Calculated properties

According to r2SCAN+rVV10, the reaction AsH3(g) → AsH2* + H* (dissociative adsorption) at two neighbouring rebonded atoms at a step's foot (bare Ge and bare Ge) on otherwise H-covered Si(001)-2×1 with rebonded SB steps (4.73 nm² cell) has a TS distance between the As and Ge atoms that become bonded of 2.45 Å, a TS distance between the H and Ge atoms that become bonded of 2.10 Å, a TS bond length of the As–H bond that is cleaved of 1.65 Å and a lower bound on ν‡ (imaginary mode, absolute value) of 358 cm⁻¹.